With r2SCAN, we obtain for a neutral aluminum-on-antimony antisite (Al<sub>Sb</sub>) (site 2 of 5) in Ga<sub>5</sub>AlPSb<sub>5</sub> (space group P1) (24-atom host supercell) a mean outward shift of the defect site's first shell of neighbours of -0.102 Å and a largest shift of a host atom of 0.137 Å. With r2SCAN+D3(BJ), we obtain for a neutral sulfur monovacancy (V<sub>S</sub>) (site 1 of 7) in Nb<sub>2</sub>W<sub>2</sub>S<sub>7</sub>Te (space group P1) (24-atom host supercell) a mean outward shift of the defect site's first shell of neighbours of -0.109 Å and a largest shift of a host atom of 0.165 Å. With r2SCAN, we obtain for a neutral magnesium-on-calcium antisite (Mg<sub>Ca</sub>) in CaMg<sub>4</sub>Rh (space group Pmma) (24-atom host supercell) (remark: doubtful: the result may have an error that comes from the set-up or the analysis) a mean outward shift of the defect site's first shell of neighbours of 0.040 Å. With r2SCAN+D3(BJ), we obtain for a neutral Ti-on-Hf antisite (site 2 of 3) in Hf3TiSSe7 (space group P3m1) (36-atom cell) a mean outward shift of the defect site's first shell of neighbours of -0.075 Å and a largest shift of a host atom of 0.079 Å. Calculations on a neutral Ir-on-Mg antisite (next to 1 Cu, 2 Ir, 5 La and 4 Mg) in Mg4La2IrCu (space group Amm2) (24-atom cell) with r2SCAN yield a mean outward shift of the defect site's first shell of neighbours of -0.108 Å and a largest shift of a host atom of 0.234 Å. Calculations on a neutral zirconium monovacancy (V<sub>Zr</sub>) (next to 6 S) in Zr<sub>2</sub>Pt<sub>3</sub>S<sub>5</sub>Se<sub>5</sub> (space group P3m1) (45-atom host supercell) with r2SCAN+D3(BJ) yield a mean outward shift of the defect site's first shell of neighbours of 0.093 Å and a largest shift of a host atom of 0.565 Å. With r2SCAN, we obtain for a neutral nickel monovacancy (V<sub>Ni</sub>) in MnRuNiAl (space group F-43m) (32-atom host supercell) a mean outward shift of the defect site's first shell of neighbours of -0.042 Å and a largest shift of a host atom of 0.056 Å. With r2SCAN, we obtain for a neutral indium-on-gold antisite (In<sub>Au</sub>) (site 3 of 7) in Au<sub>12</sub>CuIn<sub>3</sub> (space group Amm2) (32-atom host supercell) a mean outward shift of the defect site's first shell of neighbours of 0.021 Å and a largest shift of a host atom of 0.153 Å. Calculations on a neutral tellurium monovacancy (V<sub>Te</sub>) (next to 2 Cd and 2 Hg) in Cd<sub>2</sub>HgSeTe<sub>2</sub> (space group Cm) (36-atom host supercell) with r2SCAN yield a mean outward shift of the defect site's first shell of neighbours of -0.129 Å and a largest shift of a host atom of 0.916 Å. Calculations on a neutral fluorine monovacancy (V<sub>F</sub>) in Rb<sub>2</sub>OsO<sub>2</sub>F<sub>4</sub> (space group C2/m) (36-atom host supercell) with r2SCAN yield a mean outward shift of the defect site's first shell of neighbours of 0.179 Å and a largest shift of a host atom of 1.191 Å. Calculations on a neutral nickel monovacancy (V<sub>Ni</sub>) in Ti<sub>3</sub>Mo<sub>2</sub>Ni (space group P4/mmm) (24-atom host supercell) with r2SCAN (remark: doubtful: the result may have an error that comes from the set-up or the analysis) yield a mean outward shift of the defect site's first shell of neighbours of -0.007 Å. Calculations on a neutral aluminum monovacancy (V<sub>Al</sub>) (site 3 of 3) in WRu<sub>6</sub>Al<sub>5</sub> (space group Cmmm) (36-atom host supercell) with r2SCAN yield a mean outward shift of the defect site's first shell of neighbours of -0.028 Å and a largest shift of a host atom of 0.048 Å. Calculations on a neutral aluminum monovacancy (V<sub>Al</sub>) in Heusler TiFe<sub>2</sub>Al (32-atom host supercell) with PBEsol yield a mean outward shift of the defect site's first shell of neighbours of -0.144 Å and a largest shift of a host atom of 0.144 Å. With r2SCAN, we obtain for a neutral iodine monovacancy (V<sub>I</sub>) in LaBi<sub>2</sub>O<sub>4</sub>I (space group P4/mmm) (32-atom host supercell) a mean outward shift of the defect site's first shell of neighbours of 0.006 Å and a largest shift of a host atom of 0.013 Å. With HSE06, we obtain for a neutral S vacancy (site 2 of 5) in Cd6HgS5Se2 (space group R3m) (42-atom cell) a mean outward shift of the defect site's first shell of neighbours of -0.241 Å and a largest shift of a host atom of 0.603 Å. Calculations on a neutral arsenic-on-palladium antisite (As<sub>Pd</sub>) (10-fold site) in Ca<sub>2</sub>Pd<sub>6</sub>As<sub>3</sub> (space group P31m) (33-atom host supercell) with r2SCAN yield a mean outward shift of the defect site's first shell of neighbours of 0.006 Å and a largest shift of a host atom of 0.147 Å. Calculations on a neutral phosphorus monovacancy (V<sub>P</sub>) (site 2 of 2) in Ga<sub>2</sub>Al<sub>2</sub>P<sub>3</sub>Sb (space group Amm2) (32-atom host supercell) with r2SCAN yield a mean outward shift of the defect site's first shell of neighbours of -0.032 Å and a largest shift of a host atom of 0.322 Å. With r2SCAN, we obtain for a neutral gallium monovacancy (V<sub>Ga</sub>) in orthorhombic Ga<sub>2</sub>Se<sub>3</sub> (45-atom host supercell) a mean outward shift of the defect site's first shell of neighbours of -0.103 Å and a largest shift of a host atom of 0.353 Å. With r2SCAN+rVV10, we obtain for a neutral tellurium-on-antimony antisite (Te<sub>Sb</sub>) in Ge<sub>4</sub>Sb<sub>2</sub>Te<sub>7</sub> (space group R-3m) (52-atom host supercell) a mean outward shift of the defect site's first shell of neighbours of 0.035 Å and a largest shift of a host atom of 0.130 Å. With r2SCAN, we obtain for a neutral barium monovacancy (V<sub>Ba</sub>) in Ba<sub>3</sub>Au<sub>4</sub> (space group R-3) (28-atom host supercell) a mean outward shift of the defect site's first shell of neighbours of 0.076 Å and a largest shift of a host atom of 0.789 Å. Calculations on a neutral germanium monovacancy (V<sub>Ge</sub>) (site 1 of 3) in ZrNbNi<sub>2</sub>Ge<sub>4</sub> (space group P4mm) (32-atom host supercell) with r2SCAN yield a mean outward shift of the defect site's first shell of neighbours of -0.155 Å and a largest shift of a host atom of 0.160 Å. With r2SCAN, we obtain for a neutral germanium monovacancy (V<sub>Ge</sub>) (site 2 of 2) in Mo<sub>12</sub>PtGe<sub>3</sub> (space group Pmmm) (32-atom host supercell) a mean outward shift of the defect site's first shell of neighbours of -0.047 Å and a largest shift of a host atom of 0.059 Å. With r2SCAN, we obtain for a neutral carbon monovacancy (V<sub>C</sub>) (site 4 of 8) in TiSi<sub>7</sub>C<sub>8</sub> (space group Cm) (32-atom host supercell) a mean outward shift of the defect site's first shell of neighbours of 0.048 Å and a largest shift of a host atom of 0.068 Å. Calculations on a neutral magnesium-on-aluminum antisite (Mg<sub>Al</sub>) in MgY<sub>2</sub>AlN (space group P4/mmm) (40-atom host supercell) with r2SCAN yield a mean outward shift of the defect site's first shell of neighbours of 0.022 Å and a largest shift of a host atom of 0.050 Å. Calculations on a neutral silver monovacancy (V<sub>Ag</sub>) (8-fold site) in Ca<sub>2</sub>Ag<sub>3</sub>Ga<sub>4</sub>Al (space group P-4m2) (30-atom host supercell) with r2SCAN yield a mean outward shift of the defect site's first shell of neighbours of -0.099 Å and a largest shift of a host atom of 0.227 Å. Calculations on a neutral aluminum monovacancy (V<sub>Al</sub>) (site 3 of 4) in IrCu<sub>2</sub>Al<sub>9</sub> (space group P4/mmm) (48-atom host supercell) with r2SCAN yield a mean outward shift of the defect site's first shell of neighbours of -0.051 Å and a largest shift of a host atom of 0.118 Å. Calculations on a neutral aluminum monovacancy (V<sub>Al</sub>) in Zr<sub>2</sub>AuAl<sub>3</sub> (space group R-3m) (48-atom host supercell) with r2SCAN yield a mean outward shift of the defect site's first shell of neighbours of -0.074 Å and a largest shift of a host atom of 0.092 Å. Calculations on a neutral aluminum monovacancy (V<sub>Al</sub>) (4-fold site) in Mg<sub>2</sub>InAl<sub>3</sub>O<sub>8</sub> (space group C2/m) (28-atom host supercell) with r2SCAN yield a mean outward shift of the defect site's first shell of neighbours of 0.225 Å and a largest shift of a host atom of 0.436 Å. With r2SCAN, we obtain for a neutral Y-on-Sc antisite in YScAlInN4 (space group P2/m) (32-atom cell) a mean outward shift of the defect site's first shell of neighbours of 0.067 Å and a largest shift of a host atom of 0.077 Å. With r2SCAN, we obtain for a neutral phosphorus monovacancy (V<sub>P</sub>) (next to 3 Al and 1 Ga) in Ga<sub>2</sub>Al<sub>2</sub>NP<sub>3</sub> (space group R3m) (32-atom host supercell) a mean outward shift of the defect site's first shell of neighbours of -0.132 Å and a largest shift of a host atom of 0.259 Å. Calculations on a neutral molybdenum monovacancy (V<sub>Mo</sub>) in Ti<sub>3</sub>WMo<sub>2</sub>B<sub>4</sub> (space group Amm2) (30-atom host supercell) with r2SCAN yield a mean outward shift of the defect site's first shell of neighbours of 0.036 Å and a largest shift of a host atom of 0.106 Å. With r2SCAN, we obtain for a neutral platinum monovacancy (V<sub>Pt</sub>) (site 1 of 4) in Pt<sub>2</sub>Cu (space group P3m1) (36-atom host supercell) a mean outward shift of the defect site's first shell of neighbours of -0.044 Å and a largest shift of a host atom of 0.064 Å.